one-shot HSE06 on r²SCAN+rVV10 orbitals and geometries gives a free-standing (100) film of 6 cation layers cut from monoclinic (P21/c) HfO2 (with 1 H2O taken up on each face per 27 Å² cell) (remark: not checked against measurements) an energy relative to the bulk monoclinic (P21/c) phase and free H2O at 0 K of 219.8 meV per cation.

LDA on r²SCAN+rVV10 geometries gives an unsupported 2-cation-layer (100) slab cleaved from ferroelectric o-ZrO₂ (Pca21) (P ∥ c, 2 H₂O(ads) per face, 26 Å² cell) (remark: not checked against measurements) an energy relative to the bulk monoclinic (P21/c) phase and free H2O at 0 K of -344.7 meV per cation and an energy of the crystal that it was cut from relative to the bulk monoclinic (P21/c) phase of 40.1 meV per cation.